Computed values

Task: estimate the r2SCAN on r2SCAN+rVV10 geometries result for a surface Hf atom (bonded to 4 O and 3 Cl; 2.1 Å below the surface's top heavy atom; one of 3 alike) of chlorinated monoclinic HfO2(-111), with 2.3 terminal Cl and 6.9 bridging Cl per nm².
Answer: Bader charge of Hf (ground state) 2.56 e and Bader charge of Hf (with the core hole, counting its charge) 2.66 e

Q: What does GGA-PBEsol give for ordered B-for-Al substitution (1 per 2 Al sites) in aluminum nitride (AlN) (P6$_3$mc) (WZ structure, P3m1 AlBN$_2$ cell, charge state q = 0, B substituted on whole (0001) planes)?
A: The mean lattice constant a (of the host's cell) is 2.852 Å and the mean lattice constant c (of the host's cell) is 4.666 Å.

Q: What does B2GP-PLYP-D3(BJ)//ωB97X-D3(BJ) give for the gas-phase dissociative electron attachment e⁻ + InCl2(dmae) → InCl(dmae) + Cl⁻ (dmae: 2-dimethylaminoethoxo) (remark: not checked against measurements)?
A: The thermochemical threshold energy at 0 K is 0.52 eV.

Q: What does r2SCAN+rVV10 give for a single Zn atom on free-standing graphene with a one-ring six-atom hole (at the relaxed adatom position)?
A: The Bader charge of Zn is 0.85 e, the Hirshfeld moment of Zn is 0.00 μB, the net spin moment is 0 μB and the shortest Zn-C distance is 1.96 Å.

Task: estimate the ωB97M-V/SMD//B3LYP-D4 with no outer waters result for aqueous [Ti(NO3)(OH)(H2O)4]²⁺ (pentagonal bipyramidal, singlet, ligand bound by 2 O; ligand, in any protonation state: nitrate).
Answer: Wiberg bond order from Ti to the ligand's O 0.41, Wiberg bond order from Ti to hydroxide 1.43, lowest Wiberg bond order from Ti to water 0.35 and highest Wiberg bond order from Ti to water 0.42

Task: estimate the B2GP-PLYP-D3(BJ)//ωB97X-D3(BJ) result for the electron-attachment-induced cleavage of vapor-phase C$_2$F$_5$ into neutral C$_2$F$_4$ and the atomic fluorine anion (parent molecule: pentafluoroethyl radical) (remark: not checked against measurements).
Answer: thermochemical threshold energy at 0 K -0.25 eV

Q: What does DD-RSH-CAM give for $\mathrm{Sc_{Mo}}$ in molybdenite (molybdenum disulphide) (P6$_3$/mmc)?
A: The distance from the Sc atom to its nearest neighbour, S (charge 0) is 2.47 Å and the displacement of the Sc atom from the lattice site (charge 0) is 0.01 Å.

Task: estimate the transition-state theory on HSE06-D3(BJ)//r2SCAN+rVV10 result for the reaction C4H10O3P* + H* → BuPO3H2 at a full inhibitor layer of butylphosphonic acid (bound by BuPO3H2 + OH* → PC4H10O3* + H2O; 5.4 per nm²) on amorphous Al2O3 with 7.2 OH per nm² (1.11 nm² cell) (remark: r2SCAN+rVV10 missed its lab check on layers' densities and losses; a higher saddle may lie on the way; one patch of a glass that a learned potential made; the slab has a lower form).
Answer: Arrhenius activation energy of the forward reaction (250 °C) 1.34 eV and log10 of the rate constant of the forward reaction in s⁻¹ (250 °C) 0.1